Calculated properties

Formula  Functional  Shortest distance across [Å]  Contact potential [eV]
Au(100)/ThRh₃(100) interface, fit 2  r²SCAN+rVV10  2.79  0.360